Calculated properties

Task: estimate the HSE06 + spin-orbit coupling result for ordered Mg0.5Hg0.5SnP2 (space group I-4, No. 82).
Answer: intrinsic carrier density at 900 K 6e+15 cm^-3

Task: estimate the HSE06 + spin-orbit coupling result for In2F3 (space group C2/m).
Answer: intrinsic carrier density at 900 K 1.9e+15 cm^-3

Task: estimate the HSE06 + spin-orbit coupling result for In7AlP8 (space group F-43m).
Answer: intrinsic carrier density at 900 K 5.6e+14 cm^-3

Q: What does r2SCAN + spin-orbit coupling give for ordered Bi2Te1.5S1.5 (space group R3m, No. 160) (remark: The undoped crystal's own electrons and holes change the coefficient by 10 μV/K or more up to 10¹⁹ per cm³ at 300 K, up to 10²⁰ at 600 K and up to 10²⁰ at 900 K, and the second set's often at heavier doping and lower temperature too. Those values, of which some even have their sign reversed, hang on the gap, and on giving electrons and holes the same relaxation time. r2SCAN usually makes a gap too narrow. HSE06 gives these bands a gap of 0.03 eV)?
A: The intrinsic carrier density at 300 K is 5.9e+18 cm^-3, the intrinsic carrier density at 600 K is 2.6e+19 cm^-3 and the intrinsic carrier density at 900 K is 5.4e+19 cm^-3.

Q: What does r2SCAN + spin-orbit coupling give for TiS5 (titanium sulfide) (space group Cmcm, No. 63) (remark: The undoped crystal's own electrons and holes change the coefficient by 10 μV/K or more up to 10¹⁹ per cm³ at 300 K, up to 10¹⁹ at 600 K and up to 10²⁰ at 900 K, and the second set's often at heavier doping and lower temperature too. Those values, of which some even have their sign reversed, hang on the gap, and on giving electrons and holes the same relaxation time. r2SCAN usually makes a gap too narrow. HSE06 gives these bands a gap of 0.06 eV)?
A: The intrinsic carrier density at 300 K is 3e+18 cm^-3, the intrinsic carrier density at 600 K is 1.4e+19 cm^-3 and the intrinsic carrier density at 900 K is 3.6e+19 cm^-3.

Task: estimate the r2SCAN + spin-orbit coupling result for SrHg2Sn2 intermetallic (space group C2/m, No. 12) (remark: The undoped crystal's own electrons and holes change the coefficient by 10 μV/K or more up to 10²¹ per cm³ at 300 K, up to 10²¹ at 600 K and up to 10²¹ at 900 K, and the second set's often at heavier doping and lower temperature too. Those values, of which some even have their sign reversed, hang on the overlap, and on giving electrons and holes the same relaxation time. r2SCAN can close a real gap).
Answer: intrinsic carrier density at 300 K 6.8e+20 cm^-3, intrinsic carrier density at 600 K 7.1e+20 cm^-3 and intrinsic carrier density at 900 K 7.6e+20 cm^-3

Task: estimate the r2SCAN + spin-orbit coupling result for CaZn2P2 (calcium zinc phosphide) (space group P-3m1, No. 164) (remark: The undoped crystal's own electrons and holes change the coefficient by 10 μV/K or more up to 10¹⁸ per cm³ at 900 K, and the second set's often at heavier doping and lower temperature too. Those values hang on the gap, and on giving electrons and holes the same relaxation time. r2SCAN usually makes a gap too narrow. HSE06 gives these bands a gap of 1.51 eV).
Answer: intrinsic carrier density at 600 K 1.5e+15 cm^-3 and intrinsic carrier density at 900 K 1.1e+17 cm^-3

Task: estimate the HSE06 + spin-orbit coupling result for ordered Ge0.3125Si0.6875 (space group P1, No. 1).
Answer: intrinsic carrier density at 600 K 2.5e+15 cm^-3 and intrinsic carrier density at 900 K 1.5e+17 cm^-3

Task: estimate the HSE06 + spin-orbit coupling result for CoPSe (cobalt phosphoselenide) (space group Pbca, No. 61).
Answer: intrinsic carrier density at 900 K 2e+16 cm^-3

Task: estimate the r2SCAN + spin-orbit coupling result for Ba2Bi2O2Se3 (space group C2/m, No. 12) (remark: The undoped crystal's own electrons and holes change the coefficient by 10 μV/K or more up to 10¹⁸ per cm³ at 900 K, and the second set's often at heavier doping and lower temperature too. Those values hang on the gap, and on giving electrons and holes the same relaxation time. r2SCAN usually makes a gap too narrow. HSE06 gives these bands a gap of 1.42 eV).
Answer: intrinsic carrier density at 600 K 1.1e+15 cm^-3 and intrinsic carrier density at 900 K 1e+17 cm^-3

Task: estimate the r2SCAN + spin-orbit coupling result for SmMgTl (space group P-62m) (remark: The undoped crystal's own electrons and holes change the coefficient by 10 μV/K or more up to 10²⁰ per cm³ at 300 K, up to 10²⁰ at 600 K and up to 10²¹ at 900 K, and the second set's often at heavier doping and lower temperature too. Those values, of which some even have their sign reversed, hang on the overlap, and on giving electrons and holes the same relaxation time. r2SCAN can close a real gap. In the DFT code and without spin-orbit coupling, HSE06 gives these bands no gap).
Answer: intrinsic carrier density at 300 K 1.2e+20 cm^-3, intrinsic carrier density at 600 K 1.9e+20 cm^-3 and intrinsic carrier density at 900 K 3.2e+20 cm^-3

Q: What does r2SCAN + spin-orbit coupling give for Sr2CrO5 (space group C2/m) (remark: The undoped crystal's own electrons and holes change the coefficient by 10 μV/K or more up to 10¹⁹ per cm³ at 900 K, and the second set's often at heavier doping and lower temperature too. Those values hang on the gap, and on giving electrons and holes the same relaxation time. r2SCAN usually makes a gap too narrow. HSE06 gives these bands a gap of 2.13 eV)?
A: The intrinsic carrier density at 600 K is 4.5e+16 cm^-3 and the intrinsic carrier density at 900 K is 2.4e+18 cm^-3.